Simulation summary

At the TM level, BaCuAs2 [Cmcm] (-1.5% biaxial strain in the (001) plane, other dimensions held) shows a calculated bandgap of 0.00 eV.
According to HISS+SOC, Nb5TaSn2 [P-4m2, tetragonal] has a calculated bandgap of 0.00 eV.
At the DFT (LDA) level, MgGa2SiN4 [Pmm2, orthorhombic] (in the unit cell of MgGa2GeN4) shows a calculated bandgap of 1.47 eV.
At the DFT-HSE06 level, In5NP3As [Imm2, orthorhombic] (uniaxial strain ∥ [100]: -2%) shows a calculated bandgap of 0.41 eV.
According to DFT (LDA), Sc6Bi4SeS [C2/m] has a calculated bandgap of 0.00 eV.
According to HSE12, Mg4Cu2SnGe [P-6m2] has a calculated bandgap of 0.00 eV.
At the DD-RSH-CAM level, MgCdZn4Se2Te4 [C222] (+1.2% shear strain between [100] and [010]) shows a calculated bandgap of 2.40 eV.
According to PBEsol+DMFT, Mo [Im-3m, cubic] (biaxial ε∥ = +1.6%, (110) plane) has a calculated bandgap of 0.00 eV. In experiments on unstrained Mo (Im-3m), the band gap is 0 eV (a metal, no gap).
According to DFT-HSE06, NiAsS4 [C2/m, monoclinic] has a calculated bandgap of 0.00 eV.
At the r2SCAN+D3(BJ) level, ZrMoS4 [Pmmn] (+2.4% uniaxial strain along [100]) shows a calculated bandgap of 0.00 eV.
According to DD-r2SCANH+SOC, Na2Li3InO4 [C2] has a calculated bandgap of 4.03 eV.
At the HSEsol+SOC level, BaCaIr2Ge6 [Amm2, orthorhombic] (P = 12 GPa) shows a calculated bandgap of 0.00 eV.
According to DFT-HSE06, chalcopyrite AgAlSe2 [I-42d] (-2% uniaxial strain along [100]) has a calculated bandgap of 2.33 eV. When unstrained AgAlSe2 (chalcopyrite, I-42d) is measured, the band gap is 2.55 eV.
According to DD-PBE0, BaSr5Se2Te4 [C2/m, monoclinic] has a calculated bandgap of 2.77 eV.
According to r2SCANh, Zn2Ge2PAs3 [C2, monoclinic] has a calculated bandgap of 1.46 eV.
According to HISS, Sc2ZrTiIn2 [P-3m1, trigonal] has a calculated bandgap of 0.00 eV.
At the DFT (LDA) level, GaAl3Sb4 [Pmm2, orthorhombic] shows a calculated bandgap of 0.79 eV.
At the DFT-HSE06 level, CdCN2 [R-3m, rhombohedral] (biaxial ε∥ = +3%, (11-20) plane) shows a calculated bandgap of 3.30 eV.
At the DFT (LDA) level, SrNiAu2 [R3m, rhombohedral] shows a calculated bandgap of 0.00 eV.
At the HSE12 level, CuAgZnIn [F-43m] shows a calculated bandgap of 0.00 eV.
According to DFT-PBEsol, Sc2ZnGeN4 [I-4] (+1.6% biaxial strain in the (110) plane) has a calculated bandgap of 2.65 eV.
At the DFT-HSE06 level, IrGe [P213, cubic] (in the unit cell of CoGe) shows a calculated bandgap of 0.00 eV. In experiments on unstrained IrGe (B13, MnP type, Pnma), the band gap is 0 eV (a metal, no gap).
According to DFT-HSE06, cherepanovite (RhAs) has a calculated bandgap of 0.00 eV. Experiment gives RhAs (Pnma) a band gap of 0 eV (B31, a metal, no gap).
At the DFT-HSE06 level, Rh3Ru [Pm-3m, cubic] shows a calculated bandgap of 0.00 eV.
According to DFT (LDA), Cs2MgGeTe4 [I-42m] has a calculated bandgap of 0.90 eV.
According to AM05, PdNi2Ge4 [R-3m, rhombohedral] (biaxial ε∥ = +3%, (0001) plane) has a calculated bandgap of 0.00 eV.
At the SOGGA level, NbCu2 [Immm] shows a calculated bandgap of 0.00 eV.
According to HSE12s+SOC, W2Ru2CN [Imm2, orthorhombic] has a calculated bandgap of 0.00 eV.
At the WC level, In3Ga2Sb5 [I-4m2] shows a calculated bandgap of 0.00 eV.
At the DFT-HSE06 level, Cs5H3F2 [C2/m, monoclinic] (biaxial ε∥ = -1.2%, (001) plane) shows a calculated bandgap of 3.89 eV.
According to DFT-HSE06, Ga3Al2BAs6 [P3m1] (+1.6% biaxial strain in the (0001) plane) has a calculated bandgap of 0.58 eV.
According to HSE06+D3(BJ), InGaSSe [R3m, rhombohedral] (biaxial ε∥ = -3%, (0001) plane) has a calculated bandgap of 1.95 eV.